DFT results

According to HSEsol, RuPdP in F-43m has a density of electronic states g(E) within roughly 0.2 eV on either side of the Fermi level of 0.305 states/eV per atom and a mean Fermi speed of 9.163 10⁵ m/s.
At the HSE level, neutral B_{i} in Sr2MnFeO6 in P4/mmm (40-atom cell, from the pure elements) (remark: doubtful: it includes the strain energy of another functional's geometry) shows a defect formation energy of -4.28 eV.